First-principles data

- cubic Pd₂PtSn (F4̄3m), 119Sn Mössbauer spectrum: r²SCAN isomer shift against CaSnO3 or SnO2 (Sn) 1.35 mm/s, quadrupole splitting (Sn) 0.00 mm/s
- monoclinic Cs₂SnAs₂Se₉ (P2₁), 119Sn Mössbauer spectrum: r²SCAN+rVV10 isomer shift against CaSnO3 or SnO2 (Sn) 1.63 mm/s, quadrupole splitting (Sn) 0.23 mm/s, field gradient Vzz (Sn) -2.76 ×10²¹ V/m², field gradient's asymmetry (Sn) 0.02
- tetragonal Sr₂Pd₃SnGe₄ (P4̄m2), 119Sn Mössbauer spectrum: r²SCAN isomer shift against CaSnO3 or SnO2 (Sn) 1.91 mm/s, quadrupole splitting (Sn) 0.82 mm/s, field gradient Vzz (Sn) -9.84 ×10²¹ V/m², field gradient's asymmetry (Sn) 0.00
- RhPdAuSn (F-43m), 119Sn Mössbauer spectrum: r²SCAN isomer shift against CaSnO3 or SnO2 (Sn) 1.46 mm/s, quadrupole splitting (Sn) 0.00 mm/s
- Ag2TiSnS4 (Pmn21), 119Sn Mössbauer spectrum: r²SCAN isomer shift against CaSnO3 or SnO2 (Sn) 3.59 mm/s, quadrupole splitting (Sn) 0.58 mm/s, field gradient Vzz (Sn) -6.66 ×10²¹ V/m², field gradient's asymmetry (Sn) 0.52
- triclinic Fr₂Hg₃Sn₂S₈ (P1̄), 119Sn Mössbauer spectrum: r²SCAN+rVV10 isomer shift against CaSnO3 or SnO2 (Sn) 1.34 mm/s, quadrupole splitting (Sn) -0.42 mm/s, field gradient Vzz (Sn) 4.58 ×10²¹ V/m², field gradient's asymmetry (Sn) 0.83
- trigonal FeSnIrO₆ (P3̄1c), 119Sn Mössbauer spectrum: r²SCAN isomer shift against CaSnO3 or SnO2 (Sn) 0.40 mm/s, quadrupole splitting (Sn) -0.44 mm/s, field gradient Vzz (Sn) 5.30 ×10²¹ V/m², field gradient's asymmetry (Sn) 0.00
- rhombohedral Sr₃Rh₇Sn₂ (R3̄m), 119Sn Mössbauer spectrum: r²SCAN isomer shift against CaSnO3 or SnO2 (Sn) 1.71 mm/s, quadrupole splitting (Sn) 1.75 mm/s, field gradient Vzz (Sn) -21.1 ×10²¹ V/m², field gradient's asymmetry (Sn) 0.00